DFT results

| compound | symmetry | method | remark | result |
|---|---|---|---|---|
| niobium(IV) sulfide | P6_3/mmc | GFN1-xTB (tight binding) | - | cell volume per atom 15.6 Å³/atom |
| MgPbO2 | P4mm | vdW-DF-cx | doubtful: it relaxed to a cell whose proportions differ from the given one's by over 8% | E_f -1.75 eV/atom |